## FeCo2 (P-3m1), (0001) surface, 12.3 Å film
DFT (PBEsol) results
density of electronic states g(E) within roughly 0.2 eV on either side of the Fermi level: 1.258 states/eV per atom
near-EF spin polarization: -73.27 %
largest atomic spin magnetic moment: 2.527 Bohr magnetons

## Heusler MnCo2Sb
DFT (PBEsol) results
remark: doubtful
density of electronic states g(E) within roughly 0.2 eV on either side of the Fermi level: 0.527 states/eV per atom
near-EF spin polarization: -15.09 %

## TiNbSi4(010) (P21/m), 3.6 Å film
r2SCAN+rVV10 results
density of electronic states g(E) within roughly 0.2 eV on either side of the Fermi level: 0.559 states/eV per atom

## ZrSeTe (P3m1), ultrathin sheet, 5 layers
DFT-LDA results
density of electronic states g(E) within roughly 0.2 eV on either side of the Fermi level: 0.262 states/eV per atom

## MoReSe4 (Cm), sheet, 2 layers
r2SCAN meta-GGA results
density of electronic states g(E) within roughly 0.2 eV on either side of the Fermi level: 0.415 states/eV per atom

## 2H-elemental silver(0001), 9.5 Å film
WC results
density of electronic states g(E) within roughly 0.2 eV on either side of the Fermi level: 0.306 states/eV per atom

## La4BiSb(100) (I4mm), 4.7 Å film
DFT (PBE) results
density of electronic states g(E) within roughly 0.2 eV on either side of the Fermi level: 2.043 states/eV per atom

## C40 VSi2 (P6422), (0001) surface, 12.6 Å film
DFT (PBEsol) results
density of electronic states g(E) within roughly 0.2 eV on either side of the Fermi level: 0.637 states/eV per atom
near-EF spin polarization: -4.71 %
largest atomic spin magnetic moment: 0.826 Bohr magnetons

## marcasite-type nickel diarsenide(010), 14.4 Å film
DFT (PBEsol) results
density of electronic states g(E) within roughly 0.2 eV on either side of the Fermi level: 0.443 states/eV per atom

## AuCuSn2 (Pnnm), (010) surface, 3.6 Å film
WC results
density of electronic states g(E) within roughly 0.2 eV on either side of the Fermi level: 0.510 states/eV per atom

## PtPd (C2/m), (100) surface, 13.7 Å film
DFT (PBEsol) results
density of electronic states g(E) within roughly 0.2 eV on either side of the Fermi level: 2.148 states/eV per atom

## ThCd3 (P63/mmc)
optB86b-vdW results
density of electronic states g(E) within roughly 0.2 eV on either side of the Fermi level: 0.553 states/eV per atom

## HgSnSe3 (P3m1)
PBE+D3(BJ) results
density of electronic states g(E) within roughly 0.2 eV on either side of the Fermi level: 0.517 states/eV per atom

## FeSi-type PtAl(001), 4.9 Å film
DFT (PBEsol) results
density of electronic states g(E) within roughly 0.2 eV on either side of the Fermi level: 0.531 states/eV per atom

## Li2RhGa (F-43m), (110) surface, 4.2 Å film
DFT (PBE) results
density of electronic states g(E) within roughly 0.2 eV on either side of the Fermi level: 0.455 states/eV per atom

## B2 LuAu(110), 15.0 Å film
AM05 results
density of electronic states g(E) within roughly 0.2 eV on either side of the Fermi level: 0.615 states/eV per atom

## Al2Cu (C2/m)
DFT-LDA results
density of electronic states g(E) within roughly 0.2 eV on either side of the Fermi level: 0.288 states/eV per atom

## ε-Ag3Sn
PBE+D3 results
density of electronic states g(E) within roughly 0.2 eV on either side of the Fermi level: 0.287 states/eV per atom

## TiRuO4 (Cmmm)
DFT (PBE) results
density of electronic states g(E) within roughly 0.2 eV on either side of the Fermi level: 0.670 states/eV per atom

## costibite cobalt antimony sulfide(100), 8.9 Å film
DFT (PBEsol) results
density of electronic states g(E) within roughly 0.2 eV on either side of the Fermi level: 0.689 states/eV per atom

## layered LiMoO2(11-20) (R-3m), 6.9 Å film
DFT (PBEsol) results
remark: doubtful
density of electronic states g(E) within roughly 0.2 eV on either side of the Fermi level: 0.165 states/eV per atom

## SrAl2Si2(11-20) (P-3m1), 6.3 Å film
DFT (PBEsol) results
density of electronic states g(E) within roughly 0.2 eV on either side of the Fermi level: 0.260 states/eV per atom

## nickel monosilicide, (001) surface slab, about 8 Å thick, with Ti for the outermost Ni
PW91 results
density of electronic states g(E) within roughly 0.2 eV on either side of the Fermi level: 0.783 states/eV per atom

## TaWO4(010) (Cmmm), 10.7 Å film
DFT (PBE) results
density of electronic states g(E) within roughly 0.2 eV on either side of the Fermi level: 0.497 states/eV per atom

## manganese phosphide(100) (Pnma), 10.3 Å film
DFT (PBEsol) results
density of electronic states g(E) within roughly 0.2 eV on either side of the Fermi level: 0.809 states/eV per atom
near-EF spin polarization: -14.37 %
largest atomic spin magnetic moment: 2.017 Bohr magnetons

## orthorhombic TiNiSi (Pnma), (001) surface, 10.4 Å film
DFT (PBEsol) results
density of electronic states g(E) within roughly 0.2 eV on either side of the Fermi level: 0.830 states/eV per atom

## TiRuGe, (001) surface slab, about 12 Å thick (on the ordered crystal's own axes)
rSCAN results
density of electronic states g(E) within roughly 0.2 eV on either side of the Fermi level: 0.418 states/eV per atom

## HfTiN2 (P-6m2)
DFT (PBE) results
density of electronic states g(E) within roughly 0.2 eV on either side of the Fermi level: 0.262 states/eV per atom
⟨vF⟩: 4.229 10⁵ m/s

## epsilon-Ti2N (P42/mnm), (100) surface, 9.9 Å film
DFT (PBE) results
density of electronic states g(E) within roughly 0.2 eV on either side of the Fermi level: 1.070 states/eV per atom

## VNbS4 (Pm)
DFT-LDA results
density of electronic states g(E) within roughly 0.2 eV on either side of the Fermi level: 0.953 states/eV per atom
largest atomic spin magnetic moment: 0.006 Bohr magnetons

## LaPd2Zn (P63/mmc), (10-10) surface, 3.8 Å film
DFT (PBE) results
density of electronic states g(E) within roughly 0.2 eV on either side of the Fermi level: 0.645 states/eV per atom

## HfZrN2(110) (P4/mmm), 9.1 Å film
DFT (PBE) results
density of electronic states g(E) within roughly 0.2 eV on either side of the Fermi level: 0.423 states/eV per atom